Computed values

[r2SCAN+rVV10] cubic ordered Al₀.₂₅In₀.₇₅P [P4̄3m, cubic] (remark: doubtful: it includes the strain energy of another functional's geometry): enthalpy of mixing ΔH_mix from the F4̄3m end members InP and AlP = 8.643 meV per atom
[DFT (PBE)] cubic ordered Al₀.₇₅In₀.₂₅P [P4̄3m, cubic]: enthalpy of mixing ΔH_mix from the F4̄3m end members InP and AlP = 12.65 meV per atom